Computed values

Calculations on Ta6W5Cr (space group Immm) with r2SCAN yield a Cr-site Vzz of 0.58 ×10²¹ V/m², an electric field gradient asymmetry η at the chromium nucleus of 0.36, a Cr NQCC (absolute value) of 2.12 MHz and a highest Cr NQR frequency of 1.08 MHz.
With r2SCAN, we obtain for Pd2CuAl (space group P4/mmm) a Cu NQCC (absolute value) of 6.00 MHz, a highest Cu NQR frequency of 3.00 MHz, an Al-site Vzz of 0.17 ×10²¹ V/m², an electric field gradient asymmetry η at the aluminum nucleus of 0.00, an Al NQCC (absolute value) of 0.617 MHz and a highest Al NQR frequency of 0.185 MHz.
With r2SCAN, we obtain for Ba2Ga7Al (space group P-4m2) a 400–700 nm absorption cross section per volume of a sphere in water in the small-particle limit of 10 μm²/μm³ and a 700–1350 nm absorption cross section per volume of a sphere in water in the small-particle limit of 4.8 μm²/μm³.
With r2SCAN, we obtain for Sr8PdAu2 (space group C2/m) a Pd 4d PDOS per atom integrated over occupied states of 9.8, a mean energy of the filled palladium 4d states measured from the Fermi level of -3.11 eV, an Au 5d PDOS per atom integrated over occupied states of 9.9 and a mean energy of the filled gold 5d states measured from the Fermi level of -4.80 eV.
Calculations on Fr2US3 (space group C2/m) with r²SCAN+rVV10 yield an effective mass of holes in the a direction of 2.0 m_0 and an effective mass of holes along c* of 33 m_0.
Calculations on SmRu2Si2 (space group I4/mmm) with r2SCAN yield an elastic tensor component C11 of 283 GPa, an elastic tensor component C12 of 123 GPa, an elastic tensor component C13 of 89.4 GPa, an elastic tensor component C33 of 214 GPa, an elastic tensor component C44 of 81.6 GPa and an elastic tensor component C66 of 126 GPa.
With HSE06, we obtain for Na6CoS4 (space group P63mc) a computed electronic band gap of 3.25 eV.
With r2SCAN, we obtain for ScCu5Al7 (space group Imm2) a 400–700 nm absorption cross section per volume of a sphere in water in the small-particle limit of 9.8 μm²/μm³ and a 700–1350 nm absorption cross section per volume of a sphere in water in the small-particle limit of 4.3 μm²/μm³.
Calculations on TlSe-type TlInS2 (space group I4/mcm) with r²SCAN+rVV10 yield an energy above the hull (EAH) of 30 meV per atom, an atomisation energy per atom of 3.47 eV atom⁻¹, a ρ of 6.29 g cm⁻³ and an energy of formation including the spin-orbit interaction of -0.644 eV atom⁻¹.
Calculations on La2Mn2O7 (space group Fd-3m) with r²SCAN+U yield an energy above the hull (EAH) of 80 meV per atom and a ρ of 6.10 g cm⁻³.
Calculations on CaTi2Bi2O (space group P4/mmm) with r2SCAN yield an O-site Vzz of 1.21 ×10²¹ V/m², an electric field gradient asymmetry η at the oxygen nucleus of 0.95, an O NQCC (absolute value) of 0.750 MHz and a highest O NQR frequency of 0.200 MHz.
Calculations on Ca3Al2(SO4)(OH)2F8·2H2O (space group C2/c) with r2SCAN yield a bandgap (r2SCAN, SOC not included) of 6.61 eV.
Calculations on C17H15NS (space group P21) with r²SCAN + spin-orbit coupling yield a spin-splitting energy ΔE (VB) of 0.00 meV and a magnitude of the conduction-band spin splitting of 0.00 meV.
With r2SCAN, we obtain for Ir2InB (space group Imm2) a worst-axis ρ0λ of 22.2 ×10⁻¹⁶ Ω m².
With r2SCAN, we obtain for YMnCo3B (space group P6/mmm) a Fermi-level DOS projected onto Y 4d orbitals (per eV per Y atom) of 0.31, a Fermi-level DOS projected onto Mn 3d orbitals (per eV per Mn atom) of 0.34, a Fermi-level DOS projected onto Co 3d orbitals (per eV per Co atom) of 0.85 and a Fermi-level DOS projected onto B 2p orbitals (per eV per B atom) of 0.14.
Calculations on LuPt2B (space group P6222) with r2SCAN yield a 400–700 nm absorption cross section per volume of a sphere in water in the small-particle limit of 14 μm²/μm³ and a 700–1350 nm absorption cross section per volume of a sphere in water in the small-particle limit of 4.6 μm²/μm³.